{"compound": "4H-silicon carbide", "system": "Hg substituting for Si, 4H polytype, charge +1, spin 3/2, on the hexagonal site of Si, about C3v symmetry", "method": "HSE", "net spin on all the C atoms [electrons]": 2.54, "net spin on all the Hg atoms [electrons]": 0.30, "net spin on all the Si atoms [electrons]": 0.16}